Computed values

[r2SCAN] Ge2 K2 O6 Zn1 (space group C2221, no. 20): static dielectric constant = 9.4
[r2SCAN+U and HSE06] Nd1 O3 Ti1 (space group Pnma, no. 62): static dielectric constant = 19.3
[r2SCAN and r2SCAN+rVV10] Al2 Cu2 S1 Te3 (space group C2, no. 5): static dielectric constant = 9.9
[r2SCAN+U and HSE06] F5 Fe1 Sr1 (space group P21/c, no. 14): static dielectric constant = 10.2
[r2SCAN] Li2O2 (space group Pnma): static dielectric constant = 8.5
[r2SCAN] B1 F3 O1 Sr1 (space group P21/c, no. 14): static dielectric constant = 9.4
[r2SCAN] double perovskite Ca2ScNbO6: static dielectric constant = 36.1
[r2SCAN] As1 Ca1 P1 Sr1 Zn1 (space group Cmc21, no. 36): static dielectric constant = 16.3
[r2SCAN+U and HSE06] B1 Cr1 F5 (space group C2/c, no. 15): static dielectric constant = 3.7
[r2SCAN+U and HSE06] spinel CoFe2O4: static dielectric constant = 15.7; vs measured: static permittivity = 10 (spinel, polycrystal, 293 K, real part at 4.55 GHz)
[r2SCAN] Au1 Ge4 Rb3 (space group Pmmn, no. 59): static dielectric constant = 11.8
[r2SCAN and r2SCAN+rVV10] ordered HfSe1.5S0.5 (space group P-3m1, no. 164): static dielectric constant = 30.1
[r2SCAN] monoclinic ScOF: static dielectric constant = 12.3
[r2SCAN] cotunnite-type CaF2: static dielectric constant = 10.6; vs measured: CaF2 (fluorite, Fm-3m): static permittivity = 6.7 (at 640 kHz)
[r2SCAN] pyrite-type MgSe2 (space group Pa-3): static dielectric constant = 10.1
[r2SCAN and r2SCAN+rVV10] S2 Ti1 (space group P63mc, no. 186): static dielectric constant = 110.0; vs measured: S2 Ti1 (P-3m1): static permittivity = 80.1 (in the basal plane, lattice plus electronic part, without free carriers, infrared reflectivity)
[r2SCAN+U and HSE06] Ba2 Mn1 O6 Ta1 (space group I4/mmm, no. 139): static dielectric constant = 29.1
[r2SCAN and r2SCAN+rVV10] As1 Ga1 In1 P1 (space group R3m, no. 160): static dielectric constant = 14.0
[r2SCAN+U and HSE06] Mn3 O8 Te1 (space group P1, no. 1): static dielectric constant = 14.0
[PBEsol+U] rhombohedral Cr2S3 (space group R-3): static dielectric constant = 17.6
[r2SCAN and r2SCAN+rVV10] F7 P1 Sn1 (space group P1, no. 1): static dielectric constant = 14.3
[r2SCAN] Lu4Zr3O12 (space group P1): static dielectric constant = 21.0
[r2SCAN and r2SCAN+rVV10] ordered AlSb0.25As0.75 (space group P-43m, no. 215): static dielectric constant = 10.7
[r2SCAN and HSE06] O7 Ru1 Y3 (space group Amm2, no. 38): static dielectric constant = 24.9
[r2SCAN and r2SCAN+rVV10] In3 Sc2 Se6 Y1 (space group C2/m, no. 12): static dielectric constant = 37.7
[r2SCAN and r2SCAN+rVV10] Al1 Sb1 Te1 Zn1 (space group R3m, no. 160): static dielectric constant = 11.1
[r2SCAN] YSc(BO3)2 (space group R-3): static dielectric constant = 12.8
[r2SCAN] O13 Rb2 Ti6 (space group C2/m, no. 12): static dielectric constant = 36.1
[r2SCAN+U and HSE06] In3MoO7 (space group P21): static dielectric constant = 37.4
[r2SCAN+U and HSE06] ZnNiCoF6 (space group P-31c): static dielectric constant = 6.0
[r2SCAN and r2SCAN+rVV10] ordered Hg0.5Cd0.5S (space group R3m, no. 160): static dielectric constant = 14.6
[r2SCAN] Al3 Ge2 O14 Sb1 Sr3 (space group P321, no. 150): static dielectric constant = 10.5